According to DFT (r2SCAN), cubic lithium zinc antimonide has a largest squared coupling factor of the thickness-shear mode of 7.5 %, a highest e31,f of a substrate-clamped film of 0.70 C/m2 and a highest thin-film figure of merit for energy harvesting (e31,f²/ε) of 3.0 GPa.